At the r²SCAN level, Mg₂NbPt₃Bi₃ (Cc) shows a Fermi-level density of states of 0.060 per eV per atom.
At the r²SCAN level, La₂PtAg₃ (Pmm2) shows a Fermi-level density of states of 0.75 per eV per atom.
According to r²SCAN, Pt₃Ag (Cmmm) has a Fermi-level density of states of 0.80 per eV per atom.
According to r²SCAN, Sr₃YPd₈ (R3m) has a Fermi-level density of states of 0.56 per eV per atom.
According to r²SCAN, Zr₄Co₃Al₁₆ (P4/mmm) has a Fermi-level density of states of 0.34 per eV per atom.
At the r²SCAN level, PdIr2F9 (P321) shows a Fermi-level density of states of 0.36 per eV per atom.
At the r²SCAN level, CuAu₃Al₂ (Imma) shows a Fermi-level density of states of 0.23 per eV per atom.
At the r²SCAN level, La₂PtZn₃ (Pmm2) shows a Fermi-level density of states of 0.65 per eV per atom.
According to r²SCAN, Li₈Pr₇Ge₁₀ (Cmmm) has a Fermi-level density of states of 0.14 per eV per atom.
At the r²SCAN level, SrMgIrZn₂ (P4/mmm) shows a Fermi-level density of states of 0.37 per eV per atom.
According to r²SCAN, CrPd₄Pt₃ (Immm) has a Fermi-level density of states of 1.41 per eV per atom.
According to r²SCAN, La₂Ni₁₂Si₇ (P-6) has a Fermi-level density of states of 0.42 per eV per atom.
According to r²SCAN, LaPtGa₄ (Cmcm) has a Fermi-level density of states of 0.28 per eV per atom.
At the r²SCAN level, TaNi₆Cu (P-6m2) shows a Fermi-level density of states of 0.67 per eV per atom.
According to r²SCAN, YHf₂Ru₃ (P4/mmm) has a Fermi-level density of states of 0.29 per eV per atom.
At the r²SCAN level, Zr₂Pd₂Ag₂InAl (P-4m2) shows a Fermi-level density of states of 0.37 per eV per atom.